formula; system; method; remark; energy of the parent bulk crystal relative to the bulk monoclinic (P21/c) phase [meV per cation]
Pca2_1 HfO₂ (001) slab in vacuum (6 cation layers); polar axis along c, uptake of 4 H₂O per face per 26 Å² cell, face polarity as cut; LDA on r²SCAN+rVV10 geometries; not checked against measurements; 48.6
Pca2_1 ZrO₂ (001) slab in vacuum (3 cation layers); polar axis [001], no adsorbates, faces labeled by the initial (as-cut) polarization direction; LDA on r²SCAN+rVV10 geometries; not checked against measurements; 40.1
Pca2_1 Hf₀.₅Zr₀.₅O₂ (011) slab in vacuum (8 cation layers); each surface loses 1 O per 37 Å² cell and gains 2 Cl per atom lost, polar direction c, Hf and Zr ordered in alternate layers, face polarities refer to the film as cut; r²SCAN+rVV10; not checked against measurements; 38.7